## SrSnNb2O6 (space group P4/mmm)
MACE-MPA-0 (machine-learned potential) results
remark: without LO-TO splitting
top zone-centre optical mode: 546 cm-1

## MgEu2Hg2 (space group P4/mbm)
PBE+U results
max. atomic spin moment ms: 6.810 μ_B

## BSbO4 (space group I41/amd)
SevenNet-0 (machine-learned potential) results
remark: without LO-TO splitting
top zone-centre optical mode: 948 cm-1

## Bi2TiAlO6 (space group Fm-3m), at 3 GPa
r²SCAN results
cell length a: 7.673 Å
crystallographic density Dx: 8.656 g/cm^3
mean distance to the closest neighbouring atom: 2.056 Å
minimum first-shell distance around O: 1.882 Å
maximum distance from O to its first-shell neighbors: 1.954 Å
ΔV/V: -1.442 %

## YAlInN3 (space group P3m1)
MACE-MPA-0 (machine-learned potential) results
V/N: 12 Å³ per atom

## Ni4SiGe3 (space group Pm), ε_biax = +3% in the (100) plane
GGA-PBEsol results
electronic density of states near the Fermi level (within about 0.2 eV): 0.348 states/eV per atom
⟨σ∥⟩ (tension positive): 5.208 GPa

## In2GaSb2As (space group Imm2)
MACE-MPA-0 (machine-learned potential) results
bulk modulus K: 46 GPa

## L12 AgAu3, +1.5% biaxial strain parallel to (001), zero out-of-plane strain
GGA-PBE results
electronic density of states near the Fermi level (within about 0.2 eV): 0.267 states/eV per atom
mean carrier speed at the Fermi energy: 10.05 10⁵ m/s

## AgCuSn (space group I4/mmm)
r²SCAN results
V/N: 18 Å³ per atom

## Ba6SiGeO10 (space group I-42m), ε_biax = -1% in the (110) plane
MACE-MPA-0 (machine-learned potential) results
V/N: 18 Å³ per atom

## CoCu2Al2 (space group R3m)
EAM (force field) results
bulk modulus K: 85 GPa

## Co2NiAg2CuAl6 (space group Pmm2)
GGA-PBEsol results
E_f: -0.3 eV per atom